Calculated properties

an isolated pair of neutral Cd atoms, lowest electronic state found, relative to the separate atoms
functional: scalar-relativistic LDA
remark: not checked against measurements
interaction energy (1.4 Å apart): 48.84 eV
interaction energy (1.5 Å apart): 32.02 eV
interaction energy (1.6 Å apart): 20.92 eV
interaction energy (1.8 Å apart): 8.932 eV
interaction energy (2 Å apart): 3.735 eV
interaction energy (2.2 Å apart): 1.450 eV

RuCp2 adsorbed on hydroxylated monoclinic ZrO2(-111), with 4.5 bridging OH per nm², undissociated, 0.75 molecules/nm²
functional: RPA+rSE@PBEsol//r2SCAN+rVV10
remark: not checked against measurements
adsorption energy (negative if bound): -0.82 eV

NiSi(102) surface (Pnma), outer planes as cut: Si/Ni/Si/Si at depths of 0.0/0.1/0.3/0.4 Å, axes: 5.2 × 3.4 × 5.6 Å
functional: RPBE//rev-vdW-DF2
remark: not checked against measurements
work function: 4.57 eV
measured: NiSi (Pnma): work function 4.84 eV (approximate value)

Nb4B3C2 (Cmcm), r2SCAN-relaxed structure, c < a < b
functional: r2SCAN+SOC + Boltzmann transport with a constant mean free path
remark: the same calculation in r2SCAN missed its lab check; so anisotropic that a polycrystal's value can lie far from the mean
apparent carrier density from the size of the mean Hall coefficient at 295 K: 1.22 ×10²² cm⁻³
Hall mobility at 295 K per nm of mean free path: 2.39 cm²/(V s)

Σ9 (221)[1-10] symmetric tilt grain boundary in bcc Nb
functional: RPBE
remark: not checked against measurements
work of separation: 3.12 J/m²

one He atom on free-standing graphene with a six-atom hole (one ring) whose 6 rim atoms each carry one H, TS geometry for crossing the membrane
functional: r2SCAN+rVV10
distance from the sheet's mid-plane: 0.00 Å
lateral distance from the defect's centre: 0.00 Å
Bader charge of He: -0.02 e
shortest distance from the guest He to the sheet's H: 1.84 Å
widening of the opening (mean in-plane move of the nearest atoms away from the guest): 0.02 Å
largest displacement of an atom of the sheet: 0.46 Å

amorphous SiO2 with 4.1 OH/nm², band of the O-H stretch of weakly hydrogen-bonded OH bonded to Si (one mode per cell) at the reacting site after the step O-H* + Si2Cl6 → O-Si(SiCl3)Cl2* + HCl (SiCl3 = trichlorosilyl), slab model with a cell area of 1.5 nm²
functional: PBEsol
remark: one small patch, and a learned potential made the glass; the product may have lower forms
mean length of the stretching bonds: 0.981 Å

beta-Si3N4 (P63/m), Re on Si's site, net spin 0 μB at charge -3 and 1 μB at charge -4
functional: DD-r2SCAN
remark: one charge is never the lowest (negative U); an unsure charge correction; such values missed their lab check
emission width at 0 K (hole capture at charge -4): 0.49 eV

aqueous C2HO4⁻, singlet, protonated at carboxyl O; ligand, in any protonation state: oxalate
functional: ωB97M-V/SMD//B3LYP-D4 with 12 explicit outer waters
mean total intrinsic atomic orbital charge on the outer waters: -0.22 e

rutile TiO2 with 1 Ga for Ti and 1 Sb for Ti in 8 formula units, lowest arrangement found, stress-free, space group Imm2, the ideal rutile cell's axes a ≤ b
functional: LDA
remark: the same calculation in r2SCAN+rVV10 missed its lab check; undoped rutile TiO2 comes out much too soft
soft-mode frequency along a: 69 cm-1
soft-mode frequency along b: 69 cm-1
soft-mode frequency along c: 112 cm-1
soft-mode share of the ionic permittivity along a: 0.29
soft-mode share of the ionic permittivity along b: 0.29
soft-mode share of the ionic permittivity along c: 0.63

rock salt AlN with Zn on 4.17% of the cation sites and Ta on 2.08% of the cation sites, stress-free, one quasi-random Al45Zn2TaN48 cell
functional: PBEsol
remark: not checked against measurements
lattice constant a: 4.070 Å

gas-phase dissociation MoCl4(NEt2) → MoCl4 + NEt2
functional: PBE0-D3(BJ)//ωB97X-D3(BJ)
remark: not checked against measurements
bond dissociation energy at 0 K: 1.80 eV